DFT results

When the D019 MoIr<sub>3</sub> (0001) surface (t<sub>film</sub> = 4.4 Å) is calculated with r²SCAN+SOC, the electron work function is 5.21 eV.

When the orthorhombic Sc<sub>3</sub>P (010) surface (space group Pnma) (t<sub>film</sub> = 12.4 Å) is calculated with LDA, the electron work function is 3.21 eV.

We ran HSE06 on the (11-20) surface of 4H-Ag (space group P63/mmc) (5.7 Å film) (remark: doubtful) and found that its electron work function is 3.92 eV. In the lab, Ag (Fm-3m) shows a work function of 4.7 eV (mean of literature values).

We ran r2SCAN on the monoclinic FeIr<sub>5</sub> (010) surface (space group Cm) (t<sub>film</sub> = 6.8 Å) and found that its electron work function is 4.79 eV.

We ran r2SCAN on the (010) surface of Ti2VSi2Ge (space group Cmmm) (8.6 Å film) and found that its electron work function is 3.82 eV.

When the tetragonal TiAl<sub>3</sub>N<sub>4</sub> (100) surface (space group I4/mmm) (t<sub>film</sub> = 8.2 Å) is calculated with optB88-vdW, the electron work function is 2.50 eV.

We ran rev-vdW-DF2 on the orthorhombic Pd<sub>2</sub>P (010) surface (space group Cmc2<sub>1</sub>) (t<sub>film</sub> = 8.3 Å) and found that its electron work function is 5.22 eV.

When the hexagonal MnMoP<sub>2</sub> (11-20) surface (space group P6<sub>3</sub>/mmc) (t<sub>film</sub> = 8.0 Å) is calculated with r2SCAN (remark: doubtful: the cell isn't fully relaxed), the electron work function is 4.61 eV.

When the (110) surface of AgCu3 (space group P4/mmm) (9.5 Å film) is calculated with r2SCAN (remark: doubtful), the electron work function is 4.42 eV.

We ran r2SCAN on the (101) surface of LaRu2Sb2 (space group I4/mmm) (8.2 Å film) and found that its electron work function is 4.53 eV.

We ran r2SCAN on the tetragonal Nb<sub>4</sub>WSi<sub>3</sub> (101) surface (space group I4/mcm) (t<sub>film</sub> = 9.0 Å) and found that its electron work function is 4.08 eV.

When the tetragonal NpS<sub>2</sub> (001) surface (space group P4/nmm) (t<sub>film</sub> = 14.9 Å) is calculated with r2SCAN, the electron work function is 4.92 eV.